Calculations on O-deficient site (V_O) with 2 F added, close to the a-La₂O₃/a-HfO₂ interface (distance from interface 1 into the amorphous HfO₂: 0.5 Å) with r2SCAN (remark: one site in one model; a lower structure may be missing; includes a wider rearrangement of the stack; its depth differs with its charge; not checked against measurements) yield an E_bind(2 F) referenced to free atoms, positive for binding, q = +2 for both initial and final states of 8.90 eV and an energy required to remove 2 F as free atoms, with EF at the VBM of amorphous La₂O₃ of 9.20 eV. With HISS, we obtain for an O vacancy with added 2 F near the interface of SiO2 on the polar faces of 4H-SiC (2.6 Å into the amorphous SiO₂ from interface 1, the Si face (0001) of 4H-SiC against SiO₂) (remark: one site in one model; not checked against measurements) an E_bind(2 F) referenced to free atoms, positive for binding, q = 0 for both initial and final states of 10.39 eV, a binding energy (positive if bound) relative to 2 free F atoms (Fermi level at the VBM of 4H-SiC) of 8.46 eV, a binding energy (positive if bound) relative to 2 free F atoms (Fermi level at mid-gap of 4H-SiC) of 10.39 eV and a binding energy (positive if bound) relative to 2 free F atoms (Fermi level at the CBM of 4H-SiC) of 10.39 eV.